Simulation summary

## In–P bond oxidation in In(OH)2(H2O)-PH2 (InP cluster model) by aqueous H2O2, no further explicit waters, etchant at 1 mol/L, an alternative to the lowest path found, multistep oxidation
DLPNO-CCSD(T)/CBS//B3LYP-D4 plus ωB97M-V/SMD solvation results
remark: this method missed its lab check; the vibrations don't confirm a saddle; the metal has fewer neighbors than in many solids, so may react far more easily than its film; the metal may hold too few waters; ωB97M-V's barriers on metals are below measured ones
Gibbs energy barrier at 25 °C (largest rise from the reactants or any minimum reached first): 105.9 kJ/mol

## aqueous oxidation of the Si-H bond of SiH(CH3)2-H (a cluster model of hydrogen-rich SiC or SiCO) by peracetic acid, 3 further explicit waters, etchant at 1 mol/L, one-step oxidation
ωB97M-V/C-PCM//B3LYP-D4 results
remark: this method missed its lab check; B3LYP-D4 and ωB97M-V disagree, so the saddle may be misplaced; probably too high, as this functional overestimates saddles with a long O-O bond
Gibbs energy barrier at 25 °C (largest rise from the reactants or any minimum reached first): 144.1 kJ/mol
log10 of the Eyring rate per bond in s⁻¹ (25 °C, 1 mol/L of etchant): -12.4

## aqueous cleavage of the Si-N bond of Si(OPO(OH)2)(OH)2-NHSiH3 (a cluster model of nitride in phosphoric acid) by OH⁻ with N(CH3)4⁺, 3 further explicit waters, etchant at 1 mol/L, its parts already together, associative path
r2SCAN-D4/SMD//B3LYP-D4 results
remark: this method missed its lab check; ωB97M-V's Si-N barriers are far below those from measured etch rates
Gibbs energy barrier at 25 °C (largest rise from the reactants or any minimum reached first): 60.0 kJ/mol
log10 of the Eyring rate per bond in s⁻¹ (25 °C, 1 mol/L of preassociated etchant): 2.3

## Cd–S bond cleavage in Cd(OH)(H2O)2-SH (a cluster model of CdS) by HF in aqueous solution, 3 further explicit waters, etchant at 1 mol/L, an alternative to the lowest path found, direct path with no adduct
ωB97M-V/C-PCM//B3LYP-D4 results
remark: this method missed its lab check; the metal has fewer neighbors than in many solids, so may react far more easily than its film; the metal may hold too few waters; ωB97M-V's barriers on metals are below measured ones
Gibbs energy barrier at 25 °C (largest rise from the reactants or any minimum reached first): 69.9 kJ/mol

## wet-etch reaction in which aqueous F⁻ breaks the Si-Si bond of silicon modeled as a Si(SiH3)F2-SiH3 cluster, 4 further explicit waters, etchant at 1 mol/L, associative path
ωB97M-V/SMD//B3LYP-D4 results
remark: this method missed its lab check
Gibbs energy barrier at 25 °C (largest rise from the reactants or any minimum reached first): 61.5 kJ/mol
log10 of the Eyring rate per bond in s⁻¹ (25 °C, 1 mol/L of etchant): 2.0
log10 of the second-order Eyring rate constant per bond in L mol⁻¹ s⁻¹ (25 °C, dilute limit): 4.6

## H3PO4-assisted hydrolysis of the B-O bond in B(OH)F-OSi(OH)3 (a borosilicate glass cluster model) in aqueous solution, 3 further explicit waters, etchant at 1 mol/L, a second alternative to the lowest path found, associative path
PBE0-D3(BJ)/SMD//B3LYP-D4 results
remark: this method missed its lab check
Gibbs energy barrier at 25 °C (largest rise from the reactants or any minimum reached first): 56.1 kJ/mol

## the aqueous cleavage of the Zr-O bond of ZrF3-OZr(OH)3 (a cluster model of ZrO2) by H2O2 (keeping its O-O bond), 3 further explicit waters, etchant at 1 mol/L, a path on which the metal first binds the new group
LC-ωPBE-D3(BJ)/SMD//B3LYP-D4 results
remark: this method missed its lab check; the metal has fewer neighbors than in many solids, so may react far more easily than its film; the metal may hold too few waters; ωB97M-V's barriers on metals are below measured ones; forms with a further bridge, which can be much lower, were left out
Gibbs energy barrier at 25 °C (largest rise from the reactants or any minimum reached first): 53.5 kJ/mol
log10 of the Eyring rate per bond in s⁻¹ (25 °C, 1 mol/L of etchant): 3.4

## aqueous cleavage of the Si-Ge bond of Si(OH)2-Ge on an edge of a ten-atom cage cut from silicon and capped with H, as on a (100) face, with Si elsewhere (a cluster model of SiGe) by OH⁻, 3 further explicit waters, etchant at 1 mol/L, associative path
r2SCAN-D4/SMD//B3LYP-D4 results
remark: this method missed its lab check; ωB97M-V's barriers for Ge and SiGe are far above those from measured etch rates
Gibbs energy barrier at 25 °C (largest rise from the reactants or any minimum reached first): 60.8 kJ/mol
log10 of the Eyring rate per bond in s⁻¹ (25 °C, 1 mol/L of etchant): 2.1

## germanium–germanium bond cleavage of GeH(GeH3)2–GeH3 by HF with H3O⁺ in water, modelling germanium, 3 further explicit waters, etchant at 1 mol/L, its parts already together, dissociative path
PBE0-D3(BJ)/SMD//B3LYP-D4 results
remark: this method missed its lab check; ωB97M-V's barriers for Ge and SiGe are far above those from measured etch rates
Gibbs energy barrier at 25 °C (largest rise from the reactants or any minimum reached first): 170.5 kJ/mol
log10 of the Eyring rate per bond in s⁻¹ (25 °C, 1 mol/L of preassociated etchant): -17.1

## F⁻ attack on a MoO2(OH)-OMoO2OH cluster representing MoO3 with Mo–O bond rupture in aqueous medium, 2 further explicit waters, etchant at 1 mol/L, an alternative to the lowest path found, a path on which the metal first binds the new group
ωB97M-V/SMD//B3LYP-D4 results
remark: this method missed its lab check; the metal has fewer neighbors than in many solids, so may react far more easily than its film; the metal may hold too few waters; ωB97M-V's barriers on metals are below measured ones; forms with a further bridge, which can be much lower, were left out
Gibbs energy barrier at 25 °C (largest rise from the reactants or any minimum reached first): 46.2 kJ/mol

## aqueous cleavage of the Si-O bond of Si(OH)3-OSO2OH (a cluster model of SiO2 in sulfuric acid) by H3PO4 with H3O⁺, 3 further explicit waters, etchant at 1 mol/L, its parts already together, associative path
r2SCAN-D4/SMD//B3LYP-D4 results
remark: this method missed its lab check
Gibbs energy barrier at 25 °C (largest rise from the reactants or any minimum reached first): 44.4 kJ/mol
log10 of the Eyring rate per bond in s⁻¹ (25 °C, 1 mol/L of preassociated etchant): 5.0

## aqueous Si(OH)3-OSi(NH2)3 + HF reaction (Si–O cleavage, silicon oxynitride cluster model), 3 further explicit waters, etchant at 1 mol/L, associative path
PBE0-D3(BJ)/SMD//B3LYP-D4 results
remark: this method missed its lab check
Gibbs energy barrier at 25 °C (largest rise from the reactants or any minimum reached first): 49.6 kJ/mol
log10 of the Eyring rate per bond in s⁻¹ (25 °C, 1 mol/L of etchant): 4.1